r2SCAN predicts that H1 Na1 Te1 [P2_1/m, no. 11] has a rigidity modulus of 7.2 GPa and an elastic modulus (E) of 19 GPa.
r2SCAN predicts that β′-CuZn has a rigidity modulus of 40 GPa and an elastic modulus (E) of 110 GPa. Experiment gives it a shear modulus of 36.9 GPa (298 K, Hill average of single-crystal elastic constants, ultrasonic). Experiment gives CuZn (bcc) a Young's modulus of 98.067 GPa (polycrystal).
r2SCAN+rVV10 predicts that ordered Cs0.5Li0.5HgBr3 [P1, no. 1] has a rigidity modulus of 4.4 GPa and an elastic modulus (E) of 12 GPa.
r2SCAN predicts that Ni1 Sc1 Si2 [Cmcm, no. 63] has a rigidity modulus of 65 GPa and an elastic modulus (E) of 168 GPa.
r2SCAN gives Cd1 Eu2 N2 [I4/mmm, no. 139] a rigidity modulus of 57 GPa and an elastic modulus (E) of 140 GPa.
PBE gives Fe2 Lu1 Si2 [I4/mmm, no. 139] a rigidity modulus of 71.3 GPa and an elastic modulus (E) of 185 GPa.
r2SCAN predicts that B1 ScSb (spin polarisation off) has a rigidity modulus of 41 GPa and an elastic modulus (E) of 103 GPa.
r2SCAN predicts that Au1 La1 Sn1 [P-6m2, no. 187] (spin polarisation off) has a rigidity modulus of 39 GPa and an elastic modulus (E) of 99 GPa.